joséite-B (Bi4Te2S); r2SCAN+D4; calculated density 8.06 g/cm^3; energy relative to the most stable decomposition products 7 meV per atom; density of states at the Fermi level 0.02 per eV per atom; vs measured: density 8.39 g/cm³ (joséite-B, calculated from measured cell, X-ray cell)
Ga2GeTe in #122; HSEsol; calculated band gap Eg 1.10 eV
Ag2CdSiTe3S in Cm, (010) surface; r2SCAN+rVV10 (remark: perhaps lowered by a distortion); γ_surf 0.50 J/m2
Ho3Au3Sb4 in #220; hybrid DFT (HSE06) (remark: 4f levels left out); calculated minimum direct band gap 1.14 eV
Zn2InPN4 in #31; DFT (r2SCAN); calculated density 6.00 g/cm^3; energy relative to the most stable decomposition products -23 meV per atom; cohesive energy 3.94 eV atom⁻¹
Cu2CdSnTe2S2 in #5; r2SCAN+rVV10, at 300 K with vibrations; r2SCAN volume at 300 K including vibrational effects 25.23 Å^3/atom
TlCr(SO4)2 in C2/m; r2SCAN+U (remark: without LO-TO splitting); highest phonon wavenumber at q = 0 (without LO–TO splitting) 1270 cm⁻¹
huntite-type TbGa3(BO3)4, temperature: 300, mass of: Tb, mass: 88.9; Boltzmann equation in the hybrid HSE06, with Tb's mass set to 88.9; HSE06 Boltzmann-transport mean phonon thermal conductivity at 300 K with mass substitution on one element 5.08 W/m·K; largest principal value of the HSE06 BTE lattice thermal conductivity tensor at 300 K after mass substitution on one element 6.30 W/m·K; HSE06 Boltzmann-transport lattice thermal conductivity κl along the poorest-conducting direction at 300 K after mass substitution on one element 4.47 W/m·K; HSE06 BTE anisotropy factor of κ_lat (max/min over directions) at T = 300 K with the mass of one atomic species changed 1.41; average κL without isotope scattering at 300 K (HSE06 BTE, one element's mass modified) 5.14 W/m·K; mean frequency-normalised phonon broadening at 300 K from HSE06 Boltzmann transport with one element's atomic mass artificially changed 2.17 %
Ho3RuC4 in C2/m; DFT (r2SCAN); incompressibility 166 GPa
PtZn2Ga in P63/mmc; DFT (r2SCAN); calculated density 10.51 g/cm^3; energy relative to the most stable decomposition products 2 meV per atom; cohesive energy 3.33 eV atom⁻¹; density of states at the Fermi level 0.21 per eV per atom
PdAu4In2 in #65; DFT (r2SCAN); calculated band gap Eg 0.00 eV
BiGeTe3 in #162; r2SCAN+rVV10; net spin moment 0.00 μB/atom
Zr5In3C in P63/mcm, (21-30) surface; DFT (r2SCAN); electron work function 4.49 eV
CdGaSbTe in R3m; DFT (r2SCAN); formation energy from the elements -0.36 eV atom⁻¹
Mn3O5(OH) in Cm; DFT (r2SCAN); volume 9.1 Å^3/atom
Fe3O4 in #63; r2SCAN+U, with HSE06's ε∞; highest optical phonon frequency for q → 0 including the nonanalytic term 638 cm⁻¹; highest principal index of refraction 2.87
SiTeS in #14, temperature: 600, bands: hse06, doping: 19; Boltzmann transport with scattering in proportion to the density of states (r2SCAN's bands fitted to HSE06's, with spin-orbit coupling); thermopower at n = 10¹⁹ cm⁻³ and T = 600 K with a scattering rate proportional to the density of states -416 μV/K; p-type Seebeck coefficient S (10¹⁹ cm⁻³, 600 K, DOS-proportional scattering) 529 μV/K
alpha-Zn3V2O8, temperature: 300; hybrid DFT (HSE06); HSE06 lattice thermal conductivity κ_lat in the c direction at 300 K from the phonon Boltzmann equation 2.82 W/m·K
Nb2PdAl3 in P63/mmc, (11-20) surface; DFT (r2SCAN); γ_surf 2.20 J/m2
KCu2TaSe4 (010) in #40; r2SCAN+rVV10; γ_surf 0.22 J/m2
Mg2Cd3TeS4 in Cm; r2SCAN+rVV10; volume 25.6 Å^3/atom
CaAgVO4 in Pnma; r2SCAN+U (remark: without LO-TO splitting); highest phonon wavenumber at q = 0 (without LO–TO splitting) 889 cm⁻¹
Gd2GaSbO7 in #74; DFT (r2SCAN); calculated density 7.57 g/cm^3; energy relative to the most stable decomposition products 1 meV per atom; cohesive energy 5.79 eV atom⁻¹
AgCd2AlSe2S2 in #8; r2SCAN+rVV10; highest principal lattice thermal conductivity (LTC) at 300 K from an r2SCAN phonon BTE calculation 1.31 W/m·K
Zn2NiTa2O8 in #15; r2SCAN+U; formation energy from the elements -2.45 eV atom⁻¹
Ta4BTe8 in #55; r2SCAN+rVV10; formation energy from the elements -0.47 eV atom⁻¹
rhombohedral Bi2Se3; r2SCAN+D4; vdW-corrected r2SCAN phonon thermal conductivity κph in the direction of best heat conduction at 300 K 2.6 W/m·K
Y4Te7 in P-42m; r2SCAN+rVV10; modulus of elasticity in shear 33 GPa; Young's modulus 83 GPa
Sr2La2O5 in Cmcm; PBE0; calculated minimum direct band gap 5.37 eV; calculated electronic band gap Eg with SOC included 5.27 eV; calculated density 5.65 g/cm^3; energy relative to the most stable decomposition products 63 meV per atom
Er2Fe3Al (0001) in #166; DFT (r2SCAN); γ_surf 1.67 J/m2
wurtzite-stannite Cu2ZnGeS4; Boltzmann equation in r2SCAN; off-diagonal fraction κOD/κL at 300 K (BTE, r2SCAN) 2.03 %; max-to-min anisotropy ratio of the phonon thermal conductivity at 300 K from r²SCAN BTE calculations 1.22; lowest directional κL at 300 K (r2SCAN) 7.57 W/m·K; average phonon linewidth-to-frequency ratio at 300 K from the Boltzmann transport equation with r2SCAN 2.62 %; lattice thermal conductivity (κxx + κyy + κzz)/3 at 300 K (r2SCAN, BTE) 8.57 W/m·K
rocksalt InAs in #225; linear response in r2SCAN; electron-phonon coupling parameter λel-ph 1.12